DFT results

## trigonal Al3As8Ga3In2 (P3m1, #156), 40% unlike-species pairs, P3m1 ordering
DFT-PBEsol results
energy relative to the P3m1 order with 20% unlike pairs: 0.035 meV/atom

## trigonal CdMg2S4Zn (P3m1, #156), 10% unlike-species pairs, P3m1 ordering
SCAN+rVV10 results
remark: doubtful: it includes the strain energy of another functional's geometry
energy relative to the P3m1 order with 20% unlike pairs: -0.002 meV/atom